First-principles data

monoclinic GaNbI$_8$(110) surface in No. 12 / r2SCAN+U / γ$_{surf}$ 0.0 J m-2
tetragonal Fe$_5$AlSi$_4$(112) surface in No. 123, spin polarization neglected / r2SCAN / γ$_{surf}$ 2.6 J m-2
orthorhombic Na$_5$YO$_4$(011) surface in No. 71 / r2SCAN / γ$_{surf}$ 0.5 J m-2
hexagonal YCo$_4$B(21$\bar{3}$0) surface in No. 191 / r2SCAN / γ$_{surf}$ 2.2 J m-2
monoclinic Ca$_3$Ga$_2$Ge$_4$O$_{14}$(311) surface in No. 5 / r2SCAN / γ$_{surf}$ 1.1 J m-2
orthorhombic Ca$_3$ZnO(001) surface in No. 74 / r2SCAN / γ$_{surf}$ 0.7 J m-2
Ce3Ta2N6 in I4/mmm, (103) surface / r2SCAN / γ$_{surf}$ 1.4 J m-2
arsenopyrite-type RhP$_2$(001) surface in No. 14 / r2SCAN (remark: perhaps lowered by a distortion) / γ$_{surf}$ 1.2 J m-2
tetragonal Sc$_4$Zn(001) surface in No. 139 / PBEsol / γ$_{surf}$ 1.3 J m-2
orthorhombic In$_2$Te$_2$S(141) surface in No. 44 / r2SCAN+rVV10 / γ$_{surf}$ 0.5 J m-2
monoclinic Ag$_3$Pb$_2$Cl$_7$(10$\bar{1}$) surface in No. 8 / r2SCAN+rVV10 / γ$_{surf}$ 0.3 J m-2
monoclinic Sb$_3$AsTe$_6$(20$\bar{5}$) surface in No. 11 / r2SCAN+rVV10 (remark: may be polar) / γ$_{surf}$ 0.2 J m-2